Calculated properties

| Compound | Space group | Functional | Result |
|---|---|---|---|
| IrSiS | P2_1 | r2SCAN meta-GGA | average Bader volume of Ir 19.6 Å^3; average Bader volume of Si 10.2 Å^3; average Bader volume of S 17.5 Å^3 |
| La2Pd4InP3 | P-4m2 | r2SCAN meta-GGA | average Bader volume of La 20.9 Å^3; average Bader volume of Pd 18.5 Å^3; average Bader volume of In 18.4 Å^3; average Bader volume of P 18.6 Å^3 |
| C10H9BrClNO2 | P2_1 | r2SCAN+rVV10 | average Bader volume of C 8.9 Å^3; average Bader volume of H 5.5 Å^3; average Bader volume of O 16.2 Å^3; average Bader volume of N 13.6 Å^3; average Bader volume of Br 34.6 Å^3; average Bader volume of Cl 28.7 Å^3 |
| C9H10CoO9 | P-1 | r2SCAN+U+rVV10 | average Bader volume of Co 9.2 Å^3; average Bader volume of H 3.1 Å^3; average Bader volume of C 8.5 Å^3; average Bader volume of O 16.5 Å^3 |
| LaNiSiH | P4/nmm | r2SCAN meta-GGA | average Bader volume of La 21.4 Å^3; average Bader volume of Ni 14.3 Å^3; average Bader volume of Si 19.5 Å^3; average Bader volume of H 9.2 Å^3 |
| Y6AuTe2 | Pnma | r2SCAN+rVV10 | average Bader volume of Y 22.8 Å^3; average Bader volume of Au 40.1 Å^3; average Bader volume of Te 39.7 Å^3 |
| CdZn2Te3 | Cc | r2SCAN+rVV10 | average Bader volume of Cd 24.0 Å^3; average Bader volume of Zn 17.0 Å^3; average Bader volume of Te 40.9 Å^3 |
| Sr2CaBi2 | Ibam | r2SCAN+rVV10 | average Bader volume of Sr 24.1 Å^3; average Bader volume of Ca 16.9 Å^3; average Bader volume of Bi 66.1 Å^3 |
| Gd2H2IBr3 | P3m1 | r2SCAN+rVV10 | average Bader volume of Gd 16.1 Å^3; average Bader volume of H 7.7 Å^3; average Bader volume of I 39.9 Å^3; average Bader volume of Br 34.0 Å^3 |
| CaAg2O4 | Pbcm | r2SCAN meta-GGA | average Bader volume of Ag 14.5 Å^3; average Bader volume of Ca 11.6 Å^3; average Bader volume of O 12.6 Å^3 |
| ScNbCo2 | P4/mmm | r2SCAN meta-GGA | average Bader volume of Sc 10.8 Å^3; average Bader volume of Nb 14.6 Å^3; average Bader volume of Co 17.6 Å^3 |
| BaB2S4 | P2_1/c | r2SCAN meta-GGA | average Bader volume of Ba 26.9 Å^3; average Bader volume of B 3.7 Å^3; average Bader volume of S 27.0 Å^3 |
| LaTiAsO2 | Cmcm | r2SCAN meta-GGA | average Bader volume of La 18.0 Å^3; average Bader volume of Ti 9.0 Å^3; average Bader volume of As 26.7 Å^3; average Bader volume of O 12.8 Å^3 |
| K2Ag2TiTe4 | C222 | r2SCAN+rVV10 | average Bader volume of K 23.4 Å^3; average Bader volume of Ag 24.1 Å^3; average Bader volume of Ti 12.1 Å^3; average Bader volume of Te 45.3 Å^3 |
| Na2HP3O9 | P-1 | r2SCAN meta-GGA | average Bader volume of Na 8.2 Å^3; average Bader volume of H 1.2 Å^3; average Bader volume of P 2.9 Å^3; average Bader volume of O 16.8 Å^3 |
| RbZnSbBr6 | P312 | r2SCAN+rVV10 | average Bader volume of Rb 29.5 Å^3; average Bader volume of Zn 11.5 Å^3; average Bader volume of Sb 20.5 Å^3; average Bader volume of Br 39.6 Å^3 |